DFT results

Ga2O3 with an amorphous structure, Ga atom (bonded to 5 O; to 4 O without the defect; 2.76 Å from the defect) at interstitial H (charge -1; as a hydroxyl; nearest metals Ga at 2.6 Å, Ga at 2.6 Å, Ga at 2.8 Å, Ga at 2.8 Å and Ga at 2.9 Å)
functional: DFT-r2SCAN
remark: not checked against measurements; a learned potential made the glass; metals trap two of the electrons, and in HSE06 such forms are almost never as stable as charge +1; without the cell's charged background, about 0.2 eV higher per unit of positive charge; with the core hole its sign may differ
initial-state Ga 1s binding-energy shift (relative to its element's mean in the defect-free film): 0.01 eV
initial-state Ga 1s binding-energy shift (relative to the same atom without the defect): -0.30 eV

amorphous In-Ga-Zn oxide (In:Ga:Zn = 2:1:1), Ga atom (bonded to 4 O; 3.07 Å from the defect) at interstitial H (charge -1; as a hydroxyl; nearest metals Ga at 2.4 Å, Zn at 2.5 Å, In at 2.6 Å, Zn at 2.7 Å and Ga at 3.1 Å)
functional: DFT-r2SCAN
remark: not checked against measurements; a learned potential made the glass; metals trap two of the electrons, and in HSE06 such forms are almost never as stable as charge +1; includes a lasting rearrangement of the glass; without the cell's charged background, about 0.2 eV higher per unit of positive charge; with the core hole its sign may differ
initial-state Ga 1s binding-energy shift (relative to its element's mean in the defect-free film): 0.18 eV
initial-state Ga 1s binding-energy shift (relative to the same atom without the defect): 0.20 eV